Computed values

the Cl2FRb(110) surface (space group P4/mmm, No. 123) (thickness t = 16.8 Å) was studied in HSE06, where its calculated smallest direct gap equals 4.236 eV.
A neutral Ni-on-Co antisite in Zr2CoNi3Si4 (space group P-4m2) (40-atom cell) was studied in GGA-PBEsol, where its density of states within about 0.4 eV of the Fermi level equals 0.486 states/eV per atom, its spin polarisation near the Fermi level equals 2.79 %, its net spin moment of the cell equals 1.148 μB and its largest spin moment on one atom equals 0.433 μB.
Within SCAN+rVV10, the V_N (q = 0) defect (next to 3 Hf and 2 Zr) in Hf2N4Zr (space group Cmcm, No. 63) (42-atom supercell, elemental reference states) (remark: doubtful: it includes the strain energy of another functional's geometry) is found to have a defect formation energy of 3.38 eV.
The As_Au defect in blue gold (AuIn2) (1-in-8 replacement) was studied in GGA-PBEsol, where its density of states within about 0.4 eV of the Fermi level equals 0.333 states/eV per atom.
Within GGA-PBEsol, the (110) surface of Pd2AuBi (space group Fm-3m) (9.3 Å film) is found to have a work function of 4.67 eV.
the Ca2O8Ti3(110) surface (space group C2/m, No. 12) (thickness t = 15.7 Å) was studied in SevenNet-l3i5+D3(BJ) (machine-learned potential), where its surface energy equals 1.11 J/m2.
Within OFR2, the Mo_Al (q = 0) defect (next to 8 Al, 2 Nb and 2 Ti) in Al12Mo2NbTi (space group I4/mmm, No. 139) (32-atom supercell, elemental reference states) (remark: doubtful: it includes the strain energy of another functional's geometry) is found to have a defect formation energy of 1.54 eV.
Within rev-vdW-DF2, Br6Cd2H6SSe (space group P1, No. 1) is found to have an energy of mixing from H3CdSBr3 and H3CdSeBr3 in the P1 structure of 0.083 meV/atom.
Br3Rb2Tl (space group Immm, No. 71) was studied in GGA-PBEsol, where its volume equals 38.3 Å³/atom.
Within r²SCAN, CdSe3TeZn3 (space group P3m1, No. 156) is found to have a mean electron mass of 0.10 m_e.
Bi5S2SbTe7 (space group Cm, No. 8) was studied in LDA (remark: doubtful: it includes the strain energy of another functional's geometry), where its energy of formation equals -0.21 eV/atom.
the Nb2O3(001) surface (space group C2/c, No. 15) (thickness t = 9.2 Å) was studied in HSE06, where its calculated band gap equals 0.00 eV.
GeLaNNi2 (space group Cmcm, No. 63) was studied in r²SCAN, where its energy of formation equals -0.75 eV/atom.
Within r²SCAN, a neutral As vacancy in Cu3AsTe4 (space group I-42m) (32-atom cell) is found to have a density of states within about 0.4 eV of the Fermi level of 0.531 states/eV per atom.
Mn substituting for Cu (site 2 of 3) in TiCu3Zn4 (space group P4/mmm) (1 in 12) was studied in GGA-PBEsol, where its density of states within about 0.4 eV of the Fermi level equals 0.450 states/eV per atom.
EuCuGa2 (space group Cmcm) was studied in HSE06, where its net moment equals 1.78 μB/atom.
The S_O defect (next to 1 Ge, 1 Hf and 1 Si) in GeHfO8Si2 (space group Cmm2, No. 35) (1-in-16 replacement) was studied in r²SCAN, where its substitution energy equals 4.42 eV.
The Ge_Si defect in Cu5Si (space group Cm, No. 8) (1-in-6 replacement) was studied in HSE06, where its density of states within about 0.4 eV of the Fermi level equals 0.224 states/eV per atom.
the F4MgPd(010) surface (space group Cmmm, No. 65) (thickness t = 10.0 Å) was studied in HISS, where its work function equals 5.86 eV.
Co4Ti3V (space group P4/mmm, No. 123) was studied in PET-OMat-S (machine-learned potential), where its volume equals 13.0 Å³/atom.
Within GGA-PBEsol, the Au6MgZn5(001) surface (space group Immm, No. 71) (thickness t = 6.6 Å) is found to have a calculated band gap of 0.00 eV.
Within BEEF-vdW, Co2ZnGe (space group P4/mmm) is found to have a density of states within about 0.4 eV of the Fermi level of 0.604 states/eV per atom.
The (110) surface of Ba2Ca3Ag2 (space group C2/m) (4.2 Å film) was studied in MS0, where its work function equals 2.40 eV.
Within r²SCAN, the v_S (q = 0) defect (next to 1 Nb and 2 V) in a sheet of MoNbS6V (27-atom supercell, elemental reference states) is found to have a defect formation energy of 1.42 eV.